* oxygen interstitial in low-density a-InGaZnO4 with a density of 5.24 g cm⁻³, at a site where it rests at charge 0 as a peroxide ion, with O bonded to Ga at 1.94 Å, Ga at 1.97 Å, and O bonded to Zn at 1.97 Å, In at 2.34 Å, Fermi level at the conduction band minimum, against ½O2: DD-PBE0 (remark: a learned potential made the glass; not checked against measurements, and a related check on crystals missed; a single hole may be bound too weakly; one site in one model; includes a lasting rearrangement of the glass) energy of formation for charge state -1 -0.36 eV
* addition reaction OsO4 + H2O → OsO3(OH)2 in the gas phase: transition-state theory with Eckart tunneling on ωB97M-V//ωB97X-D3(BJ) (remark: not checked against measurements; may be far slower at low pressure) log10 of the fraction of collisions leading to reaction at 100 °C (high-pressure limit) -19.5, log10 of the fraction of collisions leading to reaction at 200 °C (high-pressure limit) -16.2, log10 of the fraction of collisions leading to reaction at 300 °C (high-pressure limit) -14.0, log10 of the fraction of collisions leading to reaction at 400 °C (high-pressure limit) -12.4